Computed values

Crystal  Symmetry  Case  Method  Remark  Result
zinc telluride  F-43m  Cl_Te-P_Te pair, charge state 0, Cs symmetry  RPBE at r²SCAN's lattice  -  P–Zn separation averaged over 4 neighbours of the defect's phosphorus atom (64-site supercell, single-k-point sampling) 2.323 angstrom; Cl–Zn separation averaged over 3 neighbours of the defect's chlorine atom (64-site supercell, single-k-point sampling) 2.606 angstrom
cubic zinc sulfide  -  P_S, charge 0, D2d but nearly Td symmetry  RPBE at r²SCAN's lattice  the cell may be too small; may depend on the cell's size and k-points  average distance between the defect P atom and 4 neighboring Zn atoms 2.309 angstrom